First-principles data

Crystal, Symmetry, Case, Method, Remark, Result
nitrogen vacancy near the interface of (0001)-oriented GaN with Al2SiO5, -, "1.5 Å into the GaN from interface 1 (Ga-face (0001) GaN against Al2SiO5), site bonded to 4 Ga", HSE06, one site in one model; one charge is only metastable; a charge may be bound only by the small cell; this method missed its lab check, "E_T,vert(-2→-1) − E_V(GaN) 3.83 eV; relaxation energy after the vertical transition from charge -2 to -1 0.53 eV; ΔQ (-1/-2) 2.5 amu^½ Å"
3-layer stack of α-In2Se3-type Ga2Se3 (fourfold side down) in AbBcA BcCaB CaAbC stacking, -, "stacking order: bottom → top, anions: uppercase", optB86b-vdW, "not checked against measurements; rough, as the gap is nearly or fully closed", avg. ESP at layer 2 atoms minus avg. ESP at layer 1 atoms (bottom-up numbering) -573.1 mV; avg. ESP at layer 3 atoms minus avg. ESP at layer 2 atoms (bottom-up numbering) -519.3 mV
GaAs(110) surface without adsorbates, -, "reaction Al(CH3)3(g) → Al(CH3)2* + CH3* (dissociative adsorption; Al(CH3)2 goes to the Ga atom and CH3 to the As atom) at two top atoms that face each other across a trough (bare Ga and bare As), 1.35 nm² simulation cell", r2SCAN+rVV10, -, q_Bader of the reacting Ga atom at the TS 0.13 e; q_Bader of the reacting As atom at the TS -0.51 e; q_Bader of the reacting Al atom at the TS 2.16 e; q_Bader of the reacting C atom at the TS -0.22 e
conversion of aqueous [Y(NO3)(H2O)7]²⁺ to [Y(NO3)(OH)(H2O)5]⁺ and H⁺ accompanied by loss of one H2O, -, "ligand, in any protonation state: nitrate", LC-ωPBE-D3(BJ)/SMD//B3LYP-D4 with no outer waters and a literature proton hydration energy, the same calculation in ωB97M-V/SMD missed its lab check; the method's mean absolute error on like measurements is 4.1 log units, acidity constant pK_a at 25 °C 6.9
gas-phase reaction MoH2Cp2 + cyclo[NHSiH2NHSiH2] → MoH(NHSiH2NHSiH3)Cp2, -, second reactant: a molecular model of a silazane ring of two Si; surface modeled: silicon nitride, PW6B95-D3(BJ)//ωB97X-D3(BJ), not checked against measurements; a structure keeps a stray imaginary mode, Δ_rH(298 K) 0.2 kJ/mol
gas-phase ion-pair formation e⁻ + IrCp(vtms)(CO) → IrCp(CO)⁻ + SiMe3(vinyl)⁺ + e⁻, -, vtms: vinyltrimethylsilane, PBE0-D3(BJ)//ωB97X-D3(BJ), not checked against measurements, 0 K thermochemical limit for the reaction 10.14 eV
"hydroxylated α-cristobalite SiO2(101) (single silanols, 4.9 OH/nm²)", -, "band of the antisymmetric deformation of CH3 bonded to Hf (2 modes per cell) at the reacting site after the step O-H* + HfCp2Me2 → O-Hf(C5H5)2Me* + CH4, slab model with a cell area of 1.6 nm²", r2SCAN+rVV10, such values missed their lab check in r2SCAN+rVV10; the product may have lower forms, lowest harmonic frequency in the band 1442 cm⁻¹; highest harmonic frequency in the band 1450 cm⁻¹
"single Mn_ad on clean NiSi(010) (standard Pnma setting, b shorter than a and c)", -, -, transition-state theory on r2SCAN+rVV10, "this method missed its lab check on barriers; the thin slab distorts; the surface is metastable, as it has a lower form", hop frequency per pathway in the easiest direction at 25 °C 0.066 s⁻¹; hop frequency per pathway in the easiest direction at 100 °C 39 s⁻¹; hop frequency per pathway in the easiest direction at 250 °C 56000 s⁻¹; hop frequency per pathway in the easiest direction at 400 °C 3.2e+06 s⁻¹
amorphous indium zinc oxide with an atomic In:Zn ratio of 1:1, -, "O atom (bonded to 4 In; 2.96 Å from the defect) at an O vacancy (charge 0; the missing O was bonded to 2 In and 2 Zn; nearest metals In at 1.7 Å, In at 2.0 Å, Zn at 2.1 Å, Zn at 2.5 Å and In at 3.6 Å)", LAK on r2SCAN geometries, such values missed their lab check; a learned potential made the glass, electric quadrupole coupling constant C_Q of the O-17 nucleus 1.33 MHz
rutile TiO2 with 1 Y for Ti and 1 V for Ti in 16 formula units, -, "lowest arrangement found, stress-free, space group P1, the ideal rutile cell's axes a ≤ b", LDA, the same calculation in PBEsol on the r2SCAN+rVV10 structure missed its lab check; the rutile cell can't hold a distortion that may lower it, optical dielectric constant ε_opt (E ∥ a) 7.20; ε_∞ along b 7.20; high-frequency relative permittivity parallel to the c axis 8.42
bare AlN(10-10), -, "surface N atom (bonded to 3 Al, and to Ta of the adsorbate; 0.2 Å above the adsorbate-free surface's top heavy atom) beside reacted Ta(NMe2)5 (split into C8H24N4Ta (on Al and N) and C2H6N (on Al)), coverage 0.59 per nm²", r2SCAN ΔSCF on r2SCAN+rVV10 geometries, "its lab check passed, but had no case like this; other products may be lower", BE(N 1s) relative to E_vac of the surface prior to adsorption (single-line experimental calibration) 402.13 eV; E_B(N 1s) − E_B(substrate N 1s) 1.02 eV; ΔBE_initial(N 1s) vs. substrate peak 1.29 eV; final-state term of ΔE_B(N 1s) relative to the substrate peak -0.27 eV
"vacancy-compensated Ba-doped Pca2₁ Hf0.5Zr0.5O2, Ba on 6.25% of cation sites and vacancies on 3.12% of O sites", -, "epitaxially strained to the (111) plane of the polar phase at -2% biaxial strain, in its own lowest-energy orientation, single Hf15Zr15Ba2O62 SQS", HSE06 on r2SCAN+rVV10 geometries, not checked against measurements, total energy relative to the ferroelectric orthorhombic (Pca2_1) film 0.0 meV per formula unit
cubic InAl3As4, P-43m, "interstitial Ta (Ta(i)), ordered phase of the alloy", r2SCAN, -, Ta–Al nearest-neighbour bond length for charge +2 2.69 Å; Ta–Al nearest-neighbour bond length for charge +1 2.62 Å; Ta–Al nearest-neighbour bond length for charge 0 2.61 Å; Ta–Al nearest-neighbour bond length for charge -1 2.59 Å
monoclinic Ga2O3, C2/m, "cleavage through a sheet of interstitial H in the (100) plane, β-gallia type, setting with b < c < a and β = 104°, 2 H per 1×1 surface cell (11.29 per nm²), no net charge, cut where adjacent planes are 1.83 Å apart, O outermost on both sides, relaxed post-cleavage surfaces with H", r2SCAN, on a k-mesh that may miss the band edges, theoretical slab E_g (incl. surface states) 2.89 eV
amorphous indium gallium oxide with an atomic In:Ga ratio of 2:1, -, "O atom (bonded to 3 In and 1 Ga at 2.00 to 2.31 Å), pristine, quenched model 3", r2SCAN with semicore states, such values missed their lab check; a learned potential made the glass, electric quadrupole coupling constant C_Q of the O-17 nucleus -1.62 MHz
hexagonal HfB2, P6/mmm, C trapped at a vacancy of B, RPBE on rescaled r2SCAN geometries, not checked against measurements, log₁₀ c_v for 50% C trapping at 100 °C (c_v in vacancies per host atom) -78.1; log₁₀ c_v for 50% C trapping at 400 °C (c_v in vacancies per host atom) -43.4; log₁₀ c_v for 50% C trapping at 800 °C (c_v in vacancies per host atom) -27.3